First-principles data

Formula	Space group	Case	Method	Remark	Nearest-neighbour K–P distance, charge state -1 [Å]
Ga3AlP4	P-43m	interstitial K, an ordered alloy	HSE06	this charge state isn't settled	2.73